CrSn2 (Fddd), (010) surface, ending in half a plane of Cr2Sn2 over Sn, Sn, Cr2Sn2 and Sn; DFT (r2SCAN); mean tensile surface stress (τ11 + τ22)/2: 1.2 N/m
AlTiW₂O₈ (P1̄, no. 2), (100) facet, 3 O termination above O; r²SCAN+U; mean tensile surface stress (τ11 + τ22)/2: 1.6 N/m